Calculated properties

H₂PdRh₂ (I4̄m2); r²SCAN; magnetic moment 0.3 μB per atom
Au₂S₈Zn₇ (F4̄3m); r²SCAN; magnetic moment 0.0 μB per atom
AcBiTe (P4/nmm); r²SCAN+D4; magnetic moment 0.0 μB per atom
NaPd3H4 (P-43m); r²SCAN; magnetic moment 0.0 μB per atom
AlTi4N3 (P63/mmc); GGA-PBEsol; magnetic moment 0.0 μB per atom
AsBa₄NTe (I4mm); r²SCAN+rVV10; magnetic moment 0.0 μB per atom
GeBrF7 (Amm2); r²SCAN+rVV10; magnetic moment 0.0 μB per atom
HfZr2Cl6 (Cm); r²SCAN+rVV10; magnetic moment 0.0 μB per atom
ClFMoO (Immm); r²SCAN+rVV10; magnetic moment 0.0 μB per atom
Cl₇GaSe (R3m); r²SCAN+D4; magnetic moment 0.0 μB per atom
MgScSn₂ (P4/mmm); r²SCAN; magnetic moment 0.0 μB per atom
MoSe₄Te₂W₂ (Amm2); r²SCAN+D4; magnetic moment 0.0 μB per atom
SbOBr (Cmcm); r²SCAN+D4; magnetic moment 0.0 μB per atom
K₃O₂PS₂ (Cmc2₁); r²SCAN+rVV10; magnetic moment 0.0 μB per atom
GeHfMo (P6̄2m); r²SCAN; magnetic moment 0.2 μB per atom
Au₅Cd (R32); r²SCAN; magnetic moment 0.0 μB per atom
BGa₂LaTc₂ (P4/mmm); GGA-PBEsol; magnetic moment 0.0 μB per atom
SrIF (P4/nmm); r²SCAN+rVV10; magnetic moment 0.0 μB per atom
magnesium tin nitride (MgSnN₂) (R3̄m); HSE; magnetic moment 0.0 μB per atom
AsGeNaS (P3m1); r²SCAN; magnetic moment 0.0 μB per atom
pyrite ferrous disulfide; GGA-PBEsol; magnetic moment 0.0 μB per atom
Sc2TlC (P63/mmc); r²SCAN; magnetic moment 0.0 μB per atom
InLiSr (Pnma); GGA-PBE; magnetic moment 0.0 μB per atom
AcAs₂Ru₂ (I4/mmm); r²SCAN; magnetic moment 0.0 μB per atom
K3BaMgSi (P4/nmm); GGA-PBEsol; magnetic moment 0.0 μB per atom
BeH₃K perovskite; r²SCAN; magnetic moment 0.0 μB per atom
silver monoiodide (AgI) (P6₃/mmc); r²SCAN+rVV10; magnetic moment 0.0 μB per atom
Y2BiPa3O12 (Cmmm); r²SCAN; magnetic moment 0.0 μB per atom
Y3RuTe2 (P-3m1); r²SCAN; magnetic moment 0.0 μB per atom
caesium titanium bromide (Cs₂TiBr₆) (Fm3̄m); r²SCAN+rVV10; magnetic moment 0.0 μB per atom
MgGa (Pmma); r²SCAN; magnetic moment 0.0 μB per atom
GaLi (P4/mmm); r²SCAN; magnetic moment 0.0 μB per atom